At the optB88-vdW//rev-vdW-DF2 level, the reaction Ru(dmpd)2* + O* → Ru(CH3C(CH)CHC(CH2)CH3)(dmpd)* + OH* on Ru(0001) (dmpd: 2,4-dimethylpentadienyl) (remark: the same calculation in rev-vdW-DF2 missed its lab check; a lower path, on which other bonds change too, may exist; the barrier may be far too high, as the path may not begin at the reactant's lowest pose) shows an activation barrier from the separately adsorbed reactants of 1.54 eV.